- EuMgBi2 in I4/mmm: WC calculated bandgap 0.00 eV
- B19 MoIr in Pmma: PBEsol+DMFT calculated bandgap 0.00 eV; vs observed: band gap = 0 eV (a metal, no gap)
- LaRhPdSbAs in P4/nmm, -3% biaxial strain parallel to (001): DFT (PBEsol) calculated bandgap 0.00 eV
- HfWSi2C4 in P3m1, P3m1 order with 40% unlike pairs: HSE06 hybrid DFT calculated bandgap 0.00 eV
- MnRh2Al4 intermetallic in R-3m, in the unit cell of MnCo2Al4: DFT (PBEsol) calculated bandgap 0.00 eV
- MnMo5 intermetallic in Cmmm: DFT-LDA (remark: not the ground state) calculated bandgap 0.00 eV
- Sr3PbO4 (strontium lead oxide) in Pm-3m: HSE06 hybrid DFT calculated bandgap 2.18 eV
- BaAgZn2 intermetallic in R-3m: HISS calculated bandgap 0.00 eV
- Cd4SeSPo2 in Fmm2: HISS calculated bandgap 0.80 eV
- C8H6N2O2Se4 in P-1: HSE06+D3(BJ) calculated bandgap 1.37 eV
- In4BP5 in R3m, in the unit cell of Ga4BP5: r2SCAN meta-GGA calculated bandgap 0.00 eV
- Bi2SbS in R-3m: N12 calculated bandgap 0.00 eV
- half-Heusler TiNiGe, +1.6% axial strain in the [111] direction: HSE06 hybrid DFT calculated bandgap 0.80 eV
- tristrontium dibismuthide (Sr3Bi2) in R-3c: DD-r2SCANH calculated bandgap 1.49 eV
- ScGeBiTe4, freestanding sheet: GW (G0W0 from PBEsol) (remark: doubtful: the step to a band edge, which was taken from another method's bands, may not hold here) calculated bandgap 1.41 eV
- CdI2-type vanadium ditelluride, opposite spins on successive (10-11) layers: rev-vdW-DF2 calculated bandgap 0.00 eV
- CuGaSnSe4 (copper gallium tin selenide) in I-4, +2% biaxial strain parallel to (001): HSE06 hybrid DFT calculated bandgap 1.62 eV; vs observed: unstrained CuGaSnSe4 (tetragonal): band gap = 1.42 eV
- NaCl-type radium oxide: HSE06 hybrid DFT calculated bandgap 3.12 eV
- Ta2V4FeIr intermetallic in Pm, +1% axial strain along [010] at fixed cross-section: optPBE-vdW calculated bandgap 0.00 eV
- CaSbO3 in R-3, under +3% shear between [11-20] and [0001]: HSE06 hybrid DFT calculated bandgap 2.54 eV
- BaGaCuS3 (barium gallium copper sulfide) in Cmcm: HSE06 hybrid DFT calculated bandgap 0.76 eV
- Sc5Zn4Al intermetallic in P4/mmm: HSE12s calculated bandgap 0.00 eV
- potassium trichloride (KCl3) in R-3m: PBEsol+D3(BJ) calculated bandgap 2.48 eV
- BeHg2ZnTe4 (beryllium mercury zinc telluride) in R3m: HSE06 hybrid DFT calculated bandgap 0.93 eV
- Pt2SnGeSe2 in P21, -4.5% biaxial strain in the (001) plane: HSE06 hybrid DFT calculated bandgap 0.85 eV
- V2S3 in R-3c: SCAN calculated bandgap 0.00 eV
- Sb3S3O2 in I4/mmm: r2SCAN+D3(BJ) calculated bandgap 0.00 eV
- Nb2ZrTaW4Si4 in Amm2: optB88-vdW calculated bandgap 0.00 eV
- Ni2BiSbO8 in Imm2: mBEEF calculated bandgap 0.00 eV
- Ni4Cu3 in I4/mmm, -1.5% biaxial strain in the (001) plane: HSE06 hybrid DFT calculated bandgap 0.00 eV
- ZnI2 in R-3m: evGW@r2SCAN calculated bandgap 3.62 eV; vs observed: ZnI2 (I41/acd): band gap = 4.75 eV
- wurtzite zinc selenide in P63mc, -2.25% axial strain in the [1-100] direction: r2SCAN meta-GGA calculated bandgap 1.85 eV; vs observed: unstrained ZnSe (wurtzite, P63mc): band gap = 2.8 eV (0 K, direct)